Compound; Space group; Theory; Bulk modulus [GPa]
DyFeO3; Pnma; r2SCAN+U; 197